Task: estimate the r2SCAN+rVV10 result for Er-doped polar orthorhombic Hf0.5Zr0.5O2 (Pca2₁) with Er on 6.25% of cation sites and charge-compensating vacancies on 1.56% of O sites (-2% biaxially strained (001) film, disorder represented by a single Hf15Zr15Er2O63 SQS, concerted polarization flip along the tetragonal pathway) (remark: 4f levels left out).
Answer: transition-state cell volume normalized per cation site 32.90 Å^3 and computed E_gap (at the transition state) 4.17 eV

Task: estimate the DFT (r2SCAN) result for Be-Ge co-doped wurtzite GaN with 12.5% Be and 12.5% Ge on the cation sites (zero pressure, one Ga36Be6Ge6N48 SQS, single-domain state) (remark: the same calculation in r2SCAN+rVV10 missed its lab check).
Answer: d33 1.9 pm/V, d31 -1.0 pm/V, d15 -2.2 pm/V and d33,f of a substrate-clamped film along the c axis 1.40 pm/V

Task: estimate the PBEsol on r2SCAN geometries result for the recoil ejection of W from the surface of clean (100) surface of tungsten (kick polar angle 25° measured from the outward normal, azimuth drawn at random among open directions, outermost W having 9 W–W bonds to the surface, cell of 0.80 nm² at 0 K) (remark: the same calculation in r2SCAN missed its lab check on differences between elements' cohesive energies; the free atom's calculated spin isn't the real one's).
Answer: unrelaxed removal energy of neutral W (all atoms fixed) 9.19 eV

Task: estimate the LAK on r2SCAN geometries result for an O atom (bonded to 4 Zn; 3.57 Å from the defect) at interstitial H (charge -1; as a hydroxyl; nearest metals Zn at 2.4 Å, Ga at 2.4 Å, Zn at 2.5 Å, Zn at 2.7 Å and Zn at 2.7 Å) in amorphous Ga-Zn-O with Ga:Zn = 1:5 (remark: such values missed their lab check; a learned potential made the glass; metals trap two of the electrons, and in HSE06 such forms are almost never as stable as charge +1; includes a lasting rearrangement of the glass; the sign means little, as η is near 1).
Answer: ¹⁷O quadrupolar coupling constant C_Q 1.18 MHz

Q: What does PBEsol ΔSCF on r2SCAN+rVV10 geometries give for an O atom (in OH; bonded to H, and to Si of the surface) of reacted H2O2 (split into OH (on Ge and Si) and OH (on Si)) on Si0.5Ge0.5(100)-p(2×2) (clean, asymmetric-dimer model) (θ = 0.82 nm⁻²) (remark: one random arrangement of the alloy; other products may be lower)?
A: The O 1s core-level binding energy (CLBE, from the surface's pre-adsorption vacuum level, aligned to one measured peak) is 537.06 eV.

Q: What does rev-vdW-DF2 give for the reaction Co(iPr-amd)2* → Co(CH3CH(CH3)NC(CH3)NC(CH3)CH3)(iPr-amd)* + H* on Co/Si-terminated CoSi(100) precovered with 3.8 I per nm² (1.56 nm² cell, iPr-amd: N,N'-diisopropylacetamidinate) (remark: this method missed its lab check on clean surfaces' barriers; the program warned about an electronic state; the search may have missed a lower arrangement of the layer; any barrier to entering the layer is left out)?
A: The transition-state energy referenced to the vapor-phase reactant is -1.18 eV.

Q: What does r2SCAN ΔSCF on r2SCAN+rVV10 geometries give for an F atom (in F2S, which has no bond to the surface; bonded to S; one of 2 alike) of reacted SF4 (split into F2S (with no bond to the surface) and 2 × F (on Si)) on Si(100)-(2×1):Cl with Cl–Si–Si–Cl dimers (θ = 0.85 nm⁻²) (remark: not checked against measurements; other products may be lower; less sure, as electrons probably drifted into a level that the hole pulls down)?
A: The F 1s core-level shift vs. the mean of the 4 F atoms bonded to S in gas-phase SF4 is -1.94 eV and the CLS_FS of F 1s with respect to F bonded to S in gaseous SF4, a mean over 4 such atoms is -1.71 eV.

Task: estimate the DFT (r2SCAN) result for interstitial H near the interface of SiO2 on relaxed Si0.25Ge0.75(001) (1.0 Å into the amorphous SiO2 from interface 2, bonded to 1 Ge + 1 Si at charge +1, bonded to 1 Si at charge -1, Fermi level at the VBM of Si0.25Ge0.75, against H2 molecules) (remark: one site in one model; not checked against measurements).
Answer: formation energy (q = +1) 1.11 eV and formation energy (q = 0) 1.44 eV